Computed values

At the SCAN level, InGaO3 (R3c) (remark: doubtful: it includes the strain energy of another functional's geometry) shows an In2O3–Ga2O3 mixing energy (R-3c endmembers as reference) of 23.96 meV atom⁻¹.